Simulation summary

crystal	space group	functional	result
La3Ir2Pd2Si4	Immm	DFT-r2SCAN	absorption cross section per unit volume of a small sphere in water from 400 to 700 nm 16 μm²/μm³; absorption cross section per unit volume of a small sphere in water from 700 to 1350 nm 6.6 μm²/μm³
LaTi11O20	P-1	r2SCAN+U	net magnetic moment μ 0.00 Bohr magnetons per atom